formula	symmetry	functional	B0 [GPa]
AlPt2SbZr2	I-42d, #122	PET-OMat-S (machine-learned potential)	138
Al2CuGaLa	I4mm, #107	MACE-MPA-0 (machine-learned potential)	76
BeCdHgSe3	Imm2, #44	PBEsol	59
NbPd	Pmma	r2SCAN	205
S3SeV2	Pm, #6	rVV10	41
C2Mo2TaV	Cm, #8	PET-OMat-S (machine-learned potential)	226
Al2AsSb	Pmm2, #25	PET-OMAD-S (machine-learned potential)	57
C4Si3Ti	P3m1, #156	GFN1-xTB (tight binding)	189
InGaAl4N6	Cm	PBEsol	185
Ti6IrSb	Pm-3	HSE06	156
Ba2Bi2Ca	P-3m1, #164	PBEsol+D3(BJ)	30
Al2Pt9Sn	P-3m1, #164	PET-OMat-S (machine-learned potential)	202
Cr4Se3Te5	R3, #146	PBEsol	74
CsI3Rb2	P-3m1, #164	PBEsol	11
Ta5Nb	P4/mmm	MACE-MPA-0 (machine-learned potential)	193
MgRuSn	Pmmm	LDA	108
AlSiTa6	Pm-3, #200	MACE-MPA-0 (machine-learned potential)	206
As2CuPtSr2	P-6m2, #187	PBEsol	73
Ta2W	I4/mmm	r2SCAN	233
AlInLa2	Fm-3m, #225	PBEsol	55
CdLi2S2SiTe2	Fmm2, #42	SevenNet-0+D3(BJ) (machine-learned potential)	32
InLuO8P2	I-4m2, #119	PET-OMAD-S (machine-learned potential)	115
CrCu2Pd	P4/mmm, #123	PBEsol	162
CdSb2	P-3m1	PBEsol	50